{"compound": "Bi1 Ga1 Sn1", "space_group": "I4mm, tetragonal", "system": "(100) plane strained biaxially by +1%, remaining dimensions unchanged", "method": "optB88-vdW", "density of electronic states g(E) within roughly 0.2 eV on either side of the Fermi level [states/eV per atom]": 0.528, "mean carrier speed at the Fermi energy [10⁵ m/s]": 10.44}